{"compound": "Si", "system": "substitutional silver, charge -1, spin 1, about C3v symmetry, nucleus: Si with 4 Si at 2.35 to 2.36 Å, 6.02 Å from the atom with the most spin, mean of 3 alike", "method": "HSE06", "remark": "the ground state is unsure; the isotropic part lacks core polarization", "principal ²⁹Si hyperfine value (smallest in size) [MHz]": -6.02, "principal ²⁹Si hyperfine value (middle in size) [MHz]": -6.19, "principal ²⁹Si hyperfine value (largest in size) [MHz]": -10.2}